Crystal & Space group & Case & Functional & V/N [Å3/atom] \\
\hline
InSe & I4/mmm & -1% biaxial strain in the (110) plane & PBEsol & 23.9 \\
tetragonal Nb$_{2}$Al & I4/mmm, no. 139 & - & HSE06 & 17.3 \\
orthorhombic LaPdZn & Pnma, no. 62 & ε_[001] = +1%, uniaxial & PBEsol & 20.8 \\
tetragonal CaZrN$_{2}$ & I4$_{1}$/amd, no. 141 & - & PET-MAD-S 1.6 (machine-learned potential) & 13.2 \\
monoclinic MgAgAlTe$_{3}$ & Cm, no. 8 & - & PBEsol & 31.1 \\
SrMo2O4 & Imma & - & PBEsol & 12.4 \\
Ti2Mo2Se3Te5 & Cm & at 8 GPa & r2SCAN+rVV10 & 21.4 \\
Lu2ScNbO7 & Cm & - & PBEsol & 15.1 \\
monoclinic ordered Mg$_{0.5}$Cd$_{0.25}$Zn$_{0.25}$O & Pm, no. 6 & - & PBEsol+D3 & 12.9 \\
hexagonal Hf$_{3}$Zr$_{3}$GeSi$_{2}$ & P$\bar{6}$2m, no. 189 & (11$\bar{2}$0) biaxial strain, ε = +1% & HSE06 & 19.8 \\
trigonal SnSi$_{5}$ & P$\bar{3}$m1, no. 164 & - & SCAN & 21.9 \\
trigonal Sr$_{3}$Al$_{3}$Si$_{2}$SbO$_{14}$ & P321, no. 150 & (0001) biaxial strain, ε = +0.75% & r2SCAN & 12.9 \\
rhombohedral Ba$_{2}$IrAu & R3m, no. 160 & (0001) biaxial strain, ε = +1.2% & SevenNet-l3i5 (machine-learned potential) & 39.0 \\
monoclinic BaZrPbO$_{5}$ & C2/c, no. 15 & - & r2SCAN & 16.7 \\
TaP & Fm-3m & - & N12-SX & 15.9 \\
hexagonal TlCuO$_{2}$ & P6$_{3}$/mmc, no. 194 & - & r2SCAN & 15.3 \\